First-principles data

| compound | symmetry | functional | remark | hole effective mass (harmonic mean over directions) [m₀] |
|---|---|---|---|---|
| Sr2CN2F2 | P-3m1 | rSCAN | doubtful | 6.339 |